Compound & Symmetry & Case & experiment & Functional & Remark & Result \\
\hline
CaAgNiP2 & I-4m2 & (100) surface, 8.1 Å film & - & DFT-PBE & - & workfunction 3.21 eV \\
L11 PtPd & - & lead atom occupying a platinum lattice site, 1 out of 16 & - & DFT-r2SCAN & doubtful & density of states within about 0.4 eV of the Fermi energy 1.414 states/eV per atom \\
titanium aluminide & P$\bar{6}$m2, No. 187 & tungsten atom occupying a titanium lattice site, 1 out of 18 & - & DFT-PBEsol & - & density of states within about 0.4 eV of the Fermi energy 1.040 states/eV per atom \\
intermetallic HfIr$_{3}$ & Pm$\bar{3}$m, No. 221 & scandium atom occupying a hafnium lattice site, 1 out of 8 & - & DFT-r2SCAN & - & unit-cell edge length a 3.941 angstrom; mean distance between the dopant and its 12 nearest neighbours 2.789 angstrom; ΔV/V (per-atom volumes) -0.156 % \\
Nb$_{2}$V$_{2}$CN$_{3}$ & Cm, No. 8 & - & - & PET-MAD-S 1.6 (machine-learned potential) & - & K$_{0}$ 259 GPa \\
PbCdTe$_{2}$ (lead cadmium telluride) & R$\bar{3}$m, No. 166 & (10$\bar{1}$0) face, 3.9 Å thick & - & DFT-PBE & - & ionization energy 4.21 eV \\
ordered PtSe$_{0.25}$S$_{1.75}$ & - & chlorine atom occupying a sulfur lattice site (site 1 of 3) in a sheet, 1 out of 21 & - & DFT-PBE & doubtful: the moment doesn't fit the electron count, so bands are partly filled on this k-mesh & net spin magnetisation per cell 0.504 μB; largest single-site spin moment (m$_{max}$) 0.051 μB \\
ReSSe & P$\bar{6}$m2, No. 187 & - & - & PBE+D3(BJ) & - & unit-cell edge length a 3.161 angstrom; length of lattice vector c 12.38 angstrom; volumetric mass density 9.219 g cm⁻³; average nearest-neighbor distance 2.468 angstrom; mean interatomic distance between rhenium and its 6 nearest neighbouring atoms 2.468 angstrom \\
PtNiSi$_{2}$ (platinum nickel silicide) & Pmc2$_{1}$, No. 26 & (010) face, 5.8 Å thick & - & r²SCAN+rVV10 & doubtful & density of states within about 0.2 eV of the Fermi energy 0.610 states/eV per atom \\
ordered Mg$_{0.2}$Zn$_{0.8}$O & R3m, No. 160 & neutral vacant oxygen site (site 2 of 5), 30-atom supercell & - & DFT-PBE & - & avg. 1NN radial relaxation around the defect (+ outward, − inward) -0.184 angstrom; maximum host-atom displacement Δr$_{max}$ 0.245 angstrom \\
TaWO$_{4}$ (tantalum tungsten oxide) & Cmmm, No. 65 & (100) face, 7.0 Å thick & - & DFT-PBEsol & - & average nearest-neighbor distance 1.957 angstrom; slab thickness between the outermost nuclei 6.847 angstrom; shortest nearest-neighbor distance 1.896 angstrom \\
CdInAlO$_{4}$ (cadmium indium aluminum oxide) & Imma, No. 74 & - & - & DFT-r2SCAN & - & conduction-band effective mass 0.26 mₑ \\
beta-tin-type indium antimonide & I$\bar{4}$m2, No. 119 & (100) face, 9.0 Å thick & - & DFT-PBE & - & surface formation energy 0.32 J m-2 \\
LaY2N3 & P-3m1 & O substituting for N (next to 3 La and 3 Y), 1 in 12 & - & DFT-PBEsol & - & unit-cell edge length a 3.505 angstrom; length of lattice vector c 8.677 angstrom; mean distance between the dopant and its 6 nearest neighbours 2.531 angstrom; ΔV/V (per-atom volumes) -0.838 % \\
ZrTiTe4 & C2/m & - & - & PBE+D3(BJ) & - & density of states within about 0.4 eV of the Fermi energy 0.436 states/eV per atom; direction-averaged Drude plasma frequency 3.162 eV; directionally averaged resistivity–mean free path product 24.96 10⁻¹⁶ Ω m²; energy of mixing ΔE$_{mix}$ (reference states: ZrTe$_{2}$ and TiTe$_{2}$, both in space group P$\bar{3}$m1) 15.28 meV/atom \\
intermetallic MoNiCuAl & Pmmm, No. 47 & gallium atom occupying an aluminum lattice site, Ga doping level: 25% & - & DFT-PBEsol & - & density of states within about 0.4 eV of the Fermi energy 0.960 states/eV per atom \\
half-Heusler MgCuBi & - & (110) face, 9.0 Å thick & - & PBE+D3(BJ) & doubtful: it includes the strain energy of another functional's geometry & surface formation energy 0.94 J m-2 \\
tungsten digermanide & I4/mmm, No. 139 & (110) face, 4.7 Å thick & - & DFT-PBEsol & - & surface formation energy 1.86 J m-2 \\
gallium phosphide & R$\bar{3}$m, No. 166 & arsenic atom occupying a phosphorus lattice site, +0.75% biaxial strain in the (0001) plane, 1/14 doping & GaP (F-43m): band gap 2.25 eV (p-type) & DFT-PBEsol & - & calculated largest spacing between adjacent energy levels near the Fermi level 0.687 eV; calculated energy of the lowest unoccupied state relative to the highest occupied state 0.687 eV \\
ordered Hf$_{0.25}$Zr$_{0.75}$ & P6$_{3}$/mmc, No. 194 & (0001) face, 5.1 Å thick & - & DFT-PBE & - & surface formation energy 1.68 J m-2 \\
cesium lead bromide & I4/mcm, No. 140 & (100) face, 12.5 Å thick & - & DFT-PBE & - & surface formation energy 0.11 J m-2 \\
ScTiH$_{4}$ (scandium titanium hydride) & R$\bar{3}$m, No. 166 & niobium atom occupying a titanium lattice site, 1 out of 4 & - & DFT-PBE & - & density of states within about 0.4 eV of the Fermi energy 0.335 states/eV per atom \\
ordered Zr$_{0.5}$Ti$_{0.5}$O$_{2}$ & Pmn2$_{1}$, No. 31 & (100) face, 3.9 Å thick & - & optB88-vdW & - & ionization energy 7.79 eV \\
intermetallic TaMo$_{2}$ & Fmmm, No. 69 & (100) face, 6.3 Å thick & - & PET-OMat-S (machine-learned potential) & - & surface formation energy 3.17 J m-2 \\
orthorhombic iron disulfide & - & (010) face, 8.1 Å thick & - & DFT-HSE06 & doubtful & ionization energy 5.85 eV \\
ordered PtIn$_{1.5}$Ga$_{0.5}$ & P$\bar{4}$m2, No. 115 & neutral vacant indium site (site 2 of 3), 24-atom supercell & - & DFT-PBE & - & avg. 1NN radial relaxation around the defect (+ outward, − inward) 0.067 angstrom; maximum host-atom displacement Δr$_{max}$ 0.127 angstrom \\
Sc$_{2}$InN$_{3}$ (scandium indium nitride) & I4/mmm, No. 139 & neutral vacant scandium site, 30-atom supercell & - & AM05 & doubtful: the moment doesn't fit the electron count, so bands are partly filled on this k-mesh & net spin magnetisation per cell 1.772 μB; largest single-site spin moment (m$_{max}$) 0.178 μB \\
Ta$_{2}$NbC$_{3}$ (tantalum niobium carbide) & Immm, No. 71 & neutral vacant tantalum site, 30-atom supercell & - & DFT (LDA) & - & density of states within about 0.4 eV of the Fermi energy 0.273 states/eV per atom \\
Ba$_{2}$NbTiO$_{6}$ (barium niobium titanium oxide) & P4/mmm, No. 123 & nitrogen atom occupying an oxygen lattice site (next to 2 Ti), 1 out of 24 & - & MACE-MPA-0 (machine-learned potential) & - & energy of substitution 3.15 eV \\
HfSn$_{2}$S$_{5}$Se & - & phosphorus atom occupying a sulfur lattice site (site 3 of 5) in a sheet, P doping level: 10% & - & DFT-r2SCAN & doubtful & workfunction 6.52 eV \\
Ga$_{6}$P$_{3}$Sb$_{2}$As & C2, No. 5 & (100) face, 18.4 Å thick & - & DFT-r2SCAN & - & ionization energy 5.05 eV \\
CoNiGeSi & Pmc2$_{1}$, No. 26 & (110) face, 8.4 Å thick & - & DFT-PBEsol & - & average nearest-neighbor distance 2.250 angstrom; slab thickness between the outermost nuclei 7.288 angstrom; shortest nearest-neighbor distance 2.209 angstrom \\